Calculated properties

Task: estimate the RPBE//r²SCAN+rVV10 result for the etch reaction NiF2(s) + HNMe2(g) → NiF(NMe2)(g) + HF(g) of bulk NiF2 [P42/mnm] (remark: only r2SCAN+rVV10 has a lab check's verdict).
Answer: energy of the overall reaction per atom removed 1.64 eV

Q: What does DFT-HSE06 give for Hf on Ga's site next to a vacancy of Ga in beta-Ga2O3 [C2/m] (on the Ga site with 4 O neighbours at a mean 1.84 Å and the Ga site with 4 O neighbours at a mean 1.84 Å, net spin 1 μB at charge -1 and 0 μB at charge -2, in a metastable form at charge -2) (remark: it has rearranged away from the named sites; one charge is never the lowest (negative U); the carrier changes its orbital on the way; such barriers missed their lab check, and real ones can be far lower)?
A: The classical thermal barrier for electron capture from the 1D configuration-coordinate model, starting charge state -1 is 0.09 eV and the nonradiative electron capture barrier in the Marcus approximation, charge state -1 before capture is 0.12 eV.

Q: What does HISS give for Be on Ga's site next to a vacancy of As in zinc-blende GaAs [F-43m] (net spin 1 μB at charge +1 and 0 μB at charge 0, in a metastable form at charge +1 and 0) (remark: one charge is never the lowest (negative U); this method missed its lab check)?
A: The ε(0/+) − Ev is 0.40 eV and the Ec − ε(0/+) is 1.31 eV.

Task: estimate the DD-r²SCAN result for Cu on Al's site in α-Al2O3 [R-3c] (net spin 1 μB at charge -1 and 0 μB at charge -2) (remark: such values missed their lab check).
Answer: lattice relaxation energy in charge state -1, starting from the relaxed structure of charge state -2 1.65 eV, electron–phonon coupling strength (Huang–Rhys factor) in charge state -1, from the geometry of charge state -2 41, accepting-mode phonon energy ħΩ for charge state -1, along the -1/-2 configuration coordinate 34 meV, lattice relaxation energy in charge state -2, starting from the relaxed structure of charge state -1 1.59 eV, electron–phonon coupling strength (Huang–Rhys factor) in charge state -2, from the geometry of charge state -1 49 and accepting-mode phonon energy ħΩ for charge state -2, along the -1/-2 configuration coordinate 26 meV

Task: estimate the optB86b-vdW on r²SCAN geometries result for Hf substituting for Ti in Si₂Ti [Cmcm] (remark: not checked against measurements).
Answer: Hf impurity formation energy, referenced to bulk Hf and bulk Ti 0.20 eV

Q: What does r²SCAN+rVV10 give for the reaction O-InEt2* + O3 → O-InEt(OOOEt)* (oxidant's insertion; following O-H* + InEt3 → O-InEt2* + C2H6; the grafted In is bonded to one O and one OH of the surface) on α-cristobalite SiO₂(101) terminated by 4.9 non-geminal single silanol groups per nm² (surface cell area 1.63 nm²) (remark: its electronic state is in doubt)?
A: The q_Bader of the reacting In atom at the TS is 1.66 e and the q_Bader of the reacting C atom at the TS is -0.07 e.

Task: estimate the optB88-vdW//rev-vdW-DF2 result for CH₂C(CH₂)N on Ni/Si-terminated NiSi(111) with 2.6 preadsorbed Ni atoms/nm² (1.16 nm² surface supercell) (remark: the same calculation in rev-vdW-DF2 missed its lab check on clean surfaces).
Answer: formation energy relative to CH₄(g), NH₃(g) and H₂(g) 2.79 eV

Task: estimate the DD-PBE0 result for fluorine interstitial defect in a-Ga-Zn-O, Ga/Zn = 1/1 (site where it relaxes to a fluoride ion in the -1 charge state, F coordinated to Ga (1.85 Å) and Zn (2.06 Å), Fermi level at the CBM, relative to ½F₂) (remark: a learned potential made the glass; not checked against measurements; one site in one model).
Answer: formation energy in charge state -1 -4.11 eV

Task: estimate the PBE0-D3(BJ)/SMD//B3LYP-D4 with no outer waters result for the aqueous equilibrium [Hg(H2O)6]²⁺ + C6H5N3 ⇌ [Hg(C6H5N3)(H2O)5]²⁺ + H2O (ligand, in any protonation state: benzotriazole) (remark: the same calculation in ωB97M-V/SMD missed its lab check; the method's mean absolute error on like measurements is 10.0 log units).
Answer: log10 of the stability constant at 25 °C 3.4

Task: estimate the DD-PBE0 on HSE06 geometries result for a pair made of Cl substituting for O and Nb substituting for Zr in baddeleyite (O₂Zr) (charge 0, spin 1, on the O site with 3 Zr at a mean 2.09 Å, about C1 symmetry, nucleus: O with 2 Zr at 2.04 to 2.08 Å and 1 Nb at 2.16 Å, 2.16 Å from the atom with the most spin).
Answer: isotropic hyperfine interaction with the oxygen-17 nucleus 2.33 MHz, ¹⁷O anisotropic HFCC A_aniso (A∥ = A_iso + 2A_aniso) -1.38 MHz, CQ(¹⁷O) -1.89 MHz and Voronoi spin population of the atom 0.058 electrons

Q: What does DFT-r2SCAN give for dissolved La in NbN [P-6m2] (rich limits set by the pure elements or spontaneous vacancies, ignoring other compounds) (remark: this method missed its lab check)?
A: The activation energy for Nb-vacancy-mediated diffusion at equilibrium under Nb-rich conditions, referenced to the most stable site is 5.56 eV and the equilibrium Ea for Nb-vacancy-assisted diffusion from the ground-state site, N-rich is 2.90 eV.

Q: What does DFT-PBEsol give for Y/Hf(0001) (single adatom)?
A: The nearest-neighbor Hf distance at the saddle point of the minimum-barrier hop is 2.75 Å, the perpendicular height at the transition state for the most favourable hop, referenced to the clean surface's highest atom is 2.37 Å and the magnitude of the adatom's Hirshfeld magnetic moment (spin only) at the easiest hop's transition state is 0.00 Bohr magnetons.

Task: estimate the DFT-r2SCAN result for a pair made of C substituting for Si and a vacant N site in β-N₄Si₃ (N site in a shell of 3 Si, mean radius 1.73 Å, charge states +1 and 0 with net moments of 0 μB and 1 μB respectively) (remark: this method missed its lab check).
Answer: ε(0/+) − Ev 2.45 eV and Ec − ε(0/+) 2.54 eV

Q: What does RPBE on rescaled r²SCAN geometries give for a freestanding [100]-oriented nanowire, 0.73 nm in diameter, of PdSi [Pnma] (16 atoms per unit cell, composition Pd₈Si₈, T = 300 K, transport along the wire axis) (remark: not checked against measurements; partly reconstructed from the ideal cut)?
A: The ballistic-limit conductance (chemical potential shift Δμ = -0.2 eV) is 3.09 G₀, the ballistic-limit conductance (chemical potential shift Δμ = -0.1 eV) is 3.04 G₀, the ballistic-limit conductance (chemical potential shift Δμ = +0.1 eV) is 3.30 G₀ and the ballistic-limit conductance (chemical potential shift Δμ = +0.2 eV) is 2.08 G₀.

Task: estimate the DD-RSH-CAM result for Ta at an interstitial site in Al₇BN₈ [Cm] (atomically ordered alloy).
Answer: Ta–N nearest-neighbour bond length for charge +5 1.84 Å, Ta–B nearest-neighbour bond length for charge 0 1.93 Å, Ta–B nearest-neighbour bond length for charge -1 1.91 Å and Ta–B nearest-neighbour bond length for charge -2 1.95 Å

Q: What does DFT-HSE06 give for a pair made of F substituting for O and Lu substituting for Hf in monoclinic HfO₂ (most favourable atomic arrangement for each defect charge) (remark: the supercell may bias an open shell's anisotropy; not checked against measurements)?
A: The dE_f/dε_∥ ((001) biaxial strain, tension positive, charge state -1, EF = E_VBM) is -129 meV/% and the rate of change of formation energy with axial tensile strain, stress applied along [100] only, charge -1, electron chemical potential at the valence band maximum is -96 meV/%.

Q: What does DFT-r2SCAN give for an O atom (bonded to 2 Ga and 1 Zn; 2.99 Å from the defect) at interstitial H (charge -1; as H on metal; nearest metals Ga at 1.5 Å, Zn at 2.4 Å, Ga at 2.5 Å, Ga at 2.9 Å and Ga at 3.3 Å) in amorphous Ga-Zn mixed oxide with a molar Ga-to-Zn ratio of 2:1 (remark: not checked against measurements; a learned potential made the glass; usually not the lowest form at this charge; without the cell's charged background, about 0.2 eV higher per unit of positive charge; with the core hole its sign may differ)?
A: The ΔEB(O 1s, initial state) with respect to the pristine-film O average is 0.15 eV and the initial-state chemical shift of the O 1s XPS binding energy from the same atom's defect-free value is 0.09 eV.

Q: What does ωB97M-V//ωB97X-D3(BJ) give for the gas-phase protolysis SiH3N(CH3)2 + (CH3)2NNH2 → SiH2(N(CH3)2)(NHN(CH3)2) + H2 (remark: this method missed its lab check on activation energies)?
A: The H(TS) − H(separated reactants) at 298 K on the singlet (S = 0) surface is 139.9 kJ mol⁻¹.

Task: estimate the HSE06 on r²SCAN geometries result for interstitial Ni in amorphous MgAl₂O₄ (charge -1, Fermi level at the gap centre, ⟨lowest-energy site⟩ averaged over the simulation cells) (remark: not checked against measurements; a learned potential made the glass).
Answer: E_sol (ref. free Ni atom) 0.74 eV

Task: estimate the DFT-r2SCAN result for migration of the Pd interstitial in C₂SiTi₃ [P6₃/mmc].
Answer: palladium Bader net charge in the minimum-energy state -1.36 e, magnetic moment of the palladium atom in the minimum-energy configuration 0 Bohr magnetons, defect relaxation volume in the ground state 13.7 Å³, nearest palladium-silicon separation in the lowest-energy state 2.30 Å and nearest palladium-titanium separation in the lowest-energy state 2.51 Å

Task: estimate the DFT-r2SCAN result for an O atom (bonded to 2 In, 1 Ga and 1 Zn at 1.99 to 2.50 Å) in amorphous In-Ga-Zn oxide (In:Ga:Zn = 3:1:1) (defect-free, quenched sample 6) (remark: such values missed their lab check; a learned potential made the glass).
Answer: ¹⁷O NMR quadrupolar coupling parameter C_Q -2.19 MHz and asymmetry ηQ of the quadrupole coupling tensor 0.64

Q: What does DFT-r2SCAN give for Ir diffusion via vacancies in AlN₂Ti [I4₁/amd] (ordered compound, not a random alloy, X_N–V_N pair (X = migrating atom)) (remark: not checked against measurements; activation energies built on it missed their lab check)?
A: The Em (3D) is 3.82 eV and the energy of the highest solute–vacancy exchange transition state above the lowest-energy solute–vacancy pair is 1.25 eV.

Q: What does DFT-PBEsol give for randomly placed Nb atoms on Ir sites in Ir [Fm-3m] (2.9 per 100 lattice sites)?
A: The typical nearest-neighbor distance d(Nb–Nb) is 4.51 Å, the typical nearest-neighbor distance from Nb to Ir is 2.69 Å and the typical nearest-neighbor distance d(Ir–Ir) is 2.69 Å.

Q: What does r²SCAN with half a core hole give for an O atom (neighbours Ga at 1.85 Å (which has 4 O), Ga at 1.89 Å (4 O), Ga at 1.98 Å (5 O), In at 2.49 Å (6 O); 2.43 Å from the defect) at an O vacancy (charge +2; the missing O was bonded to 1 In, 2 Ga and 1 Zn; nearest metals In at 2.0 Å, Ga at 2.3 Å, Zn at 2.4 Å, Ga at 2.4 Å and In at 2.7 Å) in amorphous In-Ga-Zn-O (In:Ga:Zn = 1:3:2) (broadened by 1 eV, energy scale aligned to the experimental peak of ZnO) (remark: such values missed their lab check; a learned potential made the glass; includes a lasting rearrangement of the glass)?
A: The oxygen K-edge photoabsorption onset (defined by σ reaching 0.25 Mb) is 533.15 eV, the O K-edge XAS centroid (528–548 eV) is 539.51 eV, the energy position of peak 1 of 3 in the O K-edge X-ray absorption near-edge structure is 535.3 eV, the O K-edge absorption peak energy (2nd of 3 peaks) is 538.0 eV and the O K-edge absorption peak energy (3rd of 3 peaks) is 542.2 eV.

Q: What does harmonic transition-state theory on rev-vdW-DF2 give for the elementary step NiCl₂(ads) + Al(ads) → AlCl(ads) + NiCl(ads) on the Al-terminated (100) surface of NiAl (remark: this method missed its lab check on barriers; the saddle is only one stage's, and another may be higher; DFT didn't follow the whole path)?
A: The log10(kf/s⁻¹) at 200 °C, per site at unit coverages is 5.8, the log10(kf/s⁻¹) at 300 °C, per site at unit coverages is 7.1, the log10(kf/s⁻¹) at 400 °C, per site at unit coverages is 8.0 and the log10(k_rev/s⁻¹) at 300 °C, per site at unit coverages is 7.8.

Task: estimate the DFT-r2SCAN result for the bcc W Σ13 (510)[001] symmetric tilt grain boundary containing Si (A = 0.77 nm² per solute) (remark: only its sign was checked against measurements).
Answer: ΔW_sep per solute atom (Rice-Wang), solute at the most stable site of either fracture surface, negative for embrittlement -0.85 eV and ΔW_sep (solute at its lowest-energy fracture-surface site) -0.18 J m-2

Task: estimate the r²SCAN + Landauer transport result for Sn at the Σ11 (113)[1-10] symmetric tilt grain boundary in fcc Rh (solute in place of Rh, solute density per area 2.78 nm⁻²) (remark: this method missed its lab check on pure metals' clean boundaries; may not be converged).
Answer: RA_doped − RA_clean 0.202 fΩ m², specific resistance 0.396 fΩ m², mean electron reflection probability 48.3 % and specific Landauer conductance (per unit area) 1.221 ×10¹⁵ S/m²

Q: What does r²SCAN+rVV10//rev-vdW-DF2 give for the reaction CH3CH2I* → C2H5* + I* on Ru(0001) precovered with 1.9 chd per nm² (1.59 nm² cell, chd: 1,3-cyclohexadiene) (remark: not checked against measurements)?
A: The reaction energy with each species adsorbed separately is -1.68 eV.

Q: What does r²SCAN+rVV10 give for Cl/Ag(110) (single adatom)?
A: The nearest-neighbor Ag distance at the saddle point of the minimum-barrier hop is 2.57 Å, the perpendicular height at the transition state for the most favourable hop, referenced to the clean surface's highest atom is 1.65 Å, the Bader partial charge at the lowest-barrier hop's transition state is -0.59 e and the magnitude of the adatom's Hirshfeld magnetic moment (spin only) at the easiest hop's transition state is 0.00 Bohr magnetons.

Q: What does PBE0-D3(BJ)//ωB97X-D3(BJ) give for the reactant complex of the gas-phase reaction Ti(N(CH3)2)4 + cyclo[NHSiH2NHSiH2] → Ti(NHSiH2NHSiH2N(CH3)2)(N(CH3)2)3 (singlet; second reactant: a molecular model of a silazane ring of two Si; surface modeled: silicon nitride) (remark: not checked against measurements; a structure keeps a stray imaginary mode)?
A: The ΔH(298 K) relative to separated reactants is -37.8 kJ mol⁻¹.

Q: What does G0W0@ωB97X-D3(BJ)//ωB97X-D3(BJ) give for gaseous HOCO (name: hydroxyformyl radical) (remark: not checked against measurements)?
A: The vertical ionization energy from occupied level 1 (counted from the HOMO, degenerate levels as one) is 10.2 eV, the vertical ionization energy from occupied level 2 (counted from the HOMO, degenerate levels as one) is 13.5 eV, the vertical ionization energy from occupied level 3 (counted from the HOMO, degenerate levels as one) is 14.5 eV, the vertical ionization energy from occupied level 4 (counted from the HOMO, degenerate levels as one) is 16.7 eV, the vertical ionization energy from occupied level 5 (counted from the HOMO, degenerate levels as one) is 16.7 eV and the vertical ionization energy from occupied level 6 (counted from the HOMO, degenerate levels as one) is 17.4 eV.

Q: What does DFT-r2SCAN give for an O atom (bonded to 1 In and 3 Zn; 2.91 Å from the defect) at two interstitial H from a split H2 (charge 0; as one H on metal and a hydroxyl; the metals nearest to either H are In at 1.8 Å, Zn at 2.3 Å, In at 2.6 Å, In at 2.8 Å and In at 3.2 Å) in amorphous In-Zn mixed oxide with a molar In-to-Zn ratio of 5:1 (remark: not checked against measurements; a learned potential made the glass; with the core hole its sign may differ)?
A: The ΔEB(O 1s, initial state) with respect to the pristine-film O average is 0.13 eV and the initial-state chemical shift of the O 1s XPS binding energy from the same atom's defect-free value is -0.34 eV.